Simulation summary

| Compound | Symmetry | System | Functional | Remark | Result |
|---|---|---|---|---|---|
| Ti2MoGe2 (100) | P4/mbm | 13.2 Å slab | r²SCAN | - | density of states within about 0.2 eV of the Fermi level 0.680 states/eV per atom |
| AgAl | P4/mmm | (100) surface, 10.0 Å film | GGA-PBEsol | doubtful | density of states within about 0.2 eV of the Fermi level 0.369 states/eV per atom |
| SrIr2Si2 (100) | I4/mmm | 8.2 Å slab | TASK | - | density of states within about 0.2 eV of the Fermi level 0.286 states/eV per atom |
| La3RuIn (10-10) | P63/mmc | 6.5 Å slab | GGA-PBEsol | - | density of states within about 0.2 eV of the Fermi level 1.219 states/eV per atom |
| Y2GaTe | Cmcm | - | HSE | - | density of states within about 0.2 eV of the Fermi level 0.492 states/eV per atom |
| Cu4Al | P21/m | - | GGA-PBEsol | - | density of states within about 0.2 eV of the Fermi level 0.298 states/eV per atom |
| La2Co2Ge2N | C2/m | - | GGA-PBEsol | - | density of states within about 0.2 eV of the Fermi level 0.836 states/eV per atom; shear modulus (Hill average) 49.46 GPa; Young's modulus (Hill average) 128.0 GPa; Poisson's ratio (Hill average) 0.294; longitudinal speed of sound in a polycrystal 4.725 km/s; transverse speed of sound in a polycrystal 2.553 km/s |
| Ti2Pd2In | - | (100) film, about 11 Å thick (on the ordered crystal's own axes), with Pt for the outermost Pd | GGA-PBEsol | doubtful: the cells may be in different spin or electronic states, so their differences needn't come from the stated change | density of states within about 0.2 eV of the Fermi level 1.100 states/eV per atom |
| Hf2RhZn | P4/mmm | (110) surface, 9.3 Å film | r²SCAN | - | density of states within about 0.2 eV of the Fermi level 0.709 states/eV per atom |
| TaSn2 (101) | I4/mcm | 10.8 Å slab | r²SCAN | - | density of states within about 0.2 eV of the Fermi level 0.521 states/eV per atom |
| Ti4Rh5Al | P4/mmm | (110) surface, 6.2 Å film | r²SCAN | - | density of states within about 0.2 eV of the Fermi level 0.804 states/eV per atom |
| Heusler Co2MnGa | Fm-3m | (110) surface, 8.0 Å film | vdW-DF-cx | - | density of states within about 0.2 eV of the Fermi level 1.018 states/eV per atom; spin polarisation near the Fermi level 21.48 %; largest spin moment on one atom 3.174 μB |
| Ir2ZnGa (110) | P4/mmm | 12.7 Å slab | TM | doubtful | density of states within about 0.2 eV of the Fermi level 0.567 states/eV per atom |
| CaAuIn (100) | Pnma | 7.3 Å slab | r²SCAN | - | density of states within about 0.2 eV of the Fermi level 0.570 states/eV per atom |
| BaPd2Ga | R-3m | (11-20) surface, 8.8 Å film | HSE | doubtful | density of states within about 0.2 eV of the Fermi level 0.481 states/eV per atom |
| Ba4Sr3Ca2 | C2/m | - | optB88-vdW | - | density of states within about 0.2 eV of the Fermi level 1.433 states/eV per atom |
| ZrTa2WC4 (11-20) | R3m | 6.3 Å slab | GGA-PBEsol | - | density of states within about 0.2 eV of the Fermi level 0.429 states/eV per atom |
| Ir2CoPt | P4mm | (110) surface, 5.7 Å film | r²SCAN | - | density of states within about 0.2 eV of the Fermi level 1.170 states/eV per atom; spin polarisation near the Fermi level -3.15 %; largest spin moment on one atom 2.109 μB |
| YRhAu2 | I-4m2 | - | TM | - | density of states within about 0.2 eV of the Fermi level 0.403 states/eV per atom; mean Fermi velocity 5.160 10⁵ m/s |
| MgY2Sc (110) | P4/mmm | 5.0 Å slab | LDA | - | density of states within about 0.2 eV of the Fermi level 2.104 states/eV per atom |
| MoCr (110) | Pm-3m | 12.7 Å slab | MS-PBEl | - | density of states within about 0.2 eV of the Fermi level 0.802 states/eV per atom |
| Ag4Cu | C2/c | - | GGA-PBEsol | - | density of states within about 0.2 eV of the Fermi level 0.262 states/eV per atom |
| ScPt2In (110) | P4/mmm | 7.3 Å slab | GGA-PBEsol | - | density of states within about 0.2 eV of the Fermi level 0.355 states/eV per atom |
| SrZn2Al2 (100) | I4/mmm | 8.4 Å slab | GGA-PBEsol | doubtful | density of states within about 0.2 eV of the Fermi level 0.468 states/eV per atom |